Calculated properties

According to HSE, a complex of a Ni interstitial and a substitutional Al dopant in elemental silicon (total magnetic moment 1 μB for q = 0 and 0 μB for q = -1) (remark: such energies were too low in their lab check) has an Eem^vert (e⁻ capture, initial q = 0) of 0.31 eV, a vertical excitation energy from the defect level to the CBM, initial charge state -1 of 0.55 eV, an Eem for hole capture at q = -1 (vertical, if radiative) of 0.59 eV and a vertical absorption energy for exciting a valence band electron to the defect at charge 0 of 0.83 eV.
At the LDA level, Ti-site co-substituted CaTiO3 perovskite (1 Zn + 2 Ta, 8-f.u. cell) (most favorable arrangement found, cell and ions relaxed, space group P1, pseudo-cubic axes with a ≤ b ≤ c, monodomain fixed-strain response at 0 K) (remark: the same calculation in r2SCAN+rVV10 missed its lab check; the cell is polar, so this may be a frozen ferroelectric's response; r2SCAN+rVV10 overestimates undoped CaTiO3's permittivity) shows an εr along b between E = −1 and +1 MV/cm of 102, a polarisation response to a 1 MV/cm field along b, in the less polarisable sense of 8.92 μC cm⁻², an energy stored per unit volume in a 1 MV/cm field along the stiffer of the ±b directions of 3.82 J/cm³, a b-axis polarisation at 1 MV/cm relative to zero field (softer sense) of 8.95 μC cm⁻² and an energy storage density at 1 MV/cm along b, in the softer direction of 3.60 J/cm³.
According to HSE, Gd on Al's site in Al2SbAs in P-4m2 (an ordered alloy) has a single stable charge state of the dopant of 0.00 e.
According to optB86b-vdW, an antiparallel bilayer of WGe2N4 in AbBcBbA CbBaBbC stacking (anion positions in capital letters, lowest atomic plane first) (remark: not checked against measurements) has an Ev vs. top-surface vacuum level of -5.429 eV and a conduction-band minimum (CBM) measured from the upper-surface vacuum level of -4.188 eV.
According to rev-vdW-DF2//r2SCAN+rVV10, XeF2 adsorbed on hydroxylated wurtzite ZnO(0001), with 5.6 bridging OH per nm² (coverage 0.92 per nm², intact) (remark: not checked against measurements; the slab has an unscreened polarization field; at best metastable, as a reacted form is lower in r2SCAN+rVV10) has a ΔE_ads (negative means binding) of -0.38 eV.
According to r2SCAN with a full core hole, an O atom (of a hydroxyl; neighbours Zn at 2.06 Å (which has 4 O), In at 2.11 Å (5 O), Zn at 2.26 Å (5 O); H at 0.978 Å; 0.98 Å from the defect) at interstitial H (charge +1; as a hydroxyl; nearest metals Zn at 2.2 Å, Ga at 2.4 Å, Zn at 2.6 Å, Zn at 2.7 Å and In at 2.7 Å) in non-crystalline InGaZnO4 formed by cooling at 270 kelvin per picosecond (broadened by 1 eV, energy scale aligned to the experimental peak of ZnO) (remark: not checked against measurements; a learned potential made the glass) has a cross-section at the top of the only O K-edge NEXAFS peak of 1.12 Mb.
At the binary-encounter-Bethe (BEB) theory on G0W0 levels//ωB97X-D3(BJ) level, gaseous CF3OCH3 (name: methyl trifluoromethyl ether) (remark: not checked against measurements) shows a total cross section for ionization by electron impact at 200 eV of 8.21 Å², a total cross section for ionization by electron impact at 500 eV of 5.34 Å² and a total cross section for ionization by electron impact at 1000 eV of 3.38 Å².
At the r2SCAN+rVV10 level, wurtzite Al0.75Sc0.25N with Hf on 6.25% of the cation sites and compensating vacancies on 2.08% of the cation sites ((0001) film at +2% biaxial strain, one quasi-random Al32Sc12Hf3N48 cell, uniform polarization reversal through the layered hexagonal structure) (remark: not checked against measurements) shows a polarization switching barrier of 99.1 meV per formula unit, an energy of the polarization-reversed state with respect to the starting state, for a fixed dopant arrangement of 8.1 meV per formula unit and a c-axis spontaneous polarization, half the polarization change on switching of 86.8 μC cm⁻².
At the HSE06-D3(BJ)//r2SCAN+rVV10 level, the etch step (*O)SiF3 + Cl2(g) → *OCl + SiClF3(g) (Cl2 breaking the last Si-O back bond; once the site has reacted with 3 HF) on dehydroxylated α-quartz SiO2(0001) with siloxane bridges (simulation box with 1.44 nm² in-plane area) (remark: not checked against measurements) shows an initial-state adsorption energy Ead (negative for binding) of -0.25 eV, a relative energy of the separated products (separated reactants = 0) of 1.39 eV, a ΔE_rxn from isolated reactants to adsorbed products (before desorption) of 1.14 eV and a desorption energy E_des of the volatile product of 0.25 eV.
According to harmonic transition-state theory on rev-vdW-DF2, the reaction Ru(CH2CHCHCH2)(PhEt)* → Ru(CH2CHCHCH2)* + PhEt* on Ru(0001) precovered with 7.5 O per nm² (1.59 nm² cell, PhEt: ethylbenzene) (remark: this method missed its lab check on clean surfaces' barriers; an adsorbate's ring lies on the surface, and has nearly left its metal; an adsorbed state may be short-lived; the saddle is mainly another motion than the bond's breaking; may be too fast, as any rise to the separated fragments isn't counted) has a log10(kf/s⁻¹) at 200 °C of 12.5, a log10(kf/s⁻¹) at 300 °C of 12.6 and a log10(kf/s⁻¹) at 400 °C of 12.7.
According to rev-vdW-DF2, sliding parallel MoSi2N4 bilayer, from AbBcBbA BcCaCcB to AbBcBbA CaAbAaC stacking (under +2% biaxial strain, stacking listed bottom to top, anions in uppercase) (remark: the same calculation in r2SCAN+rVV10 missed its lab check) has a FK-model width of a shear domain boundary of 6.77 nm.
According to ωB97X-D3(BJ), TS(RhH(CO)3 + CH3CH2I → RhH(C2H5)I(CO)3, gas-phase oxidative addition) (singlet pathway) has a r_C–I (breaking bond) of 2.57 Å, a C-I Mayer bond order (breaking bond) of 0.60, a length of the forming Rh–C bond of 2.64 Å, a Mayer's bond order for the nascent rhodium-carbon bond of 0.32, a length of the forming Rh–I bond of 2.73 Å and a Mayer's bond order for the nascent rhodium-iodine bond of 0.57.